compound; symmetry; system; method; remark; result
YInAl2N4; I-4, tetragonal; neutral aluminum-site vacancy (V_Al) (site 1 of 2), 40-atom simulation cell; PBEsol+SOC; -; "net spin moment of the cell 2.999 μB; largest spin moment on one atom 0.404 μB; largest orbital moment on one atom, in size 0.001 μB"
TiSi; Cmmm, orthorhombic; (100) facet, 5.4-Å-thick slab; HSE; doubtful: it includes the strain energy of another functional's geometry; surface energy 1.7 J/m²